Relaxed structures from a DFT study of the aqueous cleavage of the Sb-O bond of Sb(OH)2-OSb(OH)2 (a cluster model of the native oxide of a III-V compound of Sb) by HCl; 3 further explicit waters, its parts already together

They can include metastable forms and fragments. Learned potentials proposed many of the starting structures.

An intermediate (1 Cl, 11 H, 8 O and 2 Sb atoms, singlet), relaxed in B3LYP-D4 in a continuum of water:
22
pbc="F F F"
O 0.246 0.882 2.812
Sb -0.32 -0.71 1.781
O -1.992 0.367 0.951
O 0.716 -0.326 0.123
Sb 1.22 1.424 -0.778
O -0.837 1.912 -0.663
O 1.389 2.52 0.932
Cl 3.951 0.889 -0.101
O 2.807 -2.128 -0.247
O -3.143 -1.36 -0.636
O -0.72 -1.76 -1.816
H 0.643 1.571 2.219
H -2.537 -0.257 0.363
H -1.597 1.089 0.304
H 2.332 2.576 1.166
H -0.986 2.871 -0.619
H 3.466 -1.408 -0.231
H 1.974 -1.621 -0.123
H -3.762 -0.988 -1.283
H -2.319 -1.574 -1.146
H -0.391 -2.672 -1.842
H -0.141 -1.297 -1.168
